Calculated properties

At the PET-OMat-S (machine-learned potential) level, Sn4S6SeTe in R3m shows a frequency of the lowest Γ-point optical mode (negative values denote imaginary frequencies) of 60.66 cm⁻¹.

According to SevenNet-0 (machine-learned potential), B2 Ir1 Ti2 in P4/mbm (remark: doubtful: it relaxed to a cell whose proportions differ from the given one's by over 8%) has a frequency of the lowest Γ-point optical mode (negative values denote imaginary frequencies) of 107.5 cm⁻¹.